Simulation summary

Formula  Space group  Case  Method  Calculated smallest valence-to-conduction band gap at the same k-point [eV]
TaVPt₂Al₂  P4̄m2, tetragonal  -  HSE  0.518
spinel ZnGa₂O₄  -  -0.5% uniaxial strain along [111]  LC-ωPBE  10.11